{"compound": "Sn2GeSi", "space_group": "Pmm2", "system": "-1.5% uniaxial strain along [100]", "method": "GGA-PBE", "cell length a [Å]": 4.223, "b [Å]": 4.348, "lattice parameter c [Å]": 6.218, "theoretical density [g/cm3]": 4.919, "mean NN distance [Å]": 2.577, "minimum first-shell distance around Si [Å]": 2.502}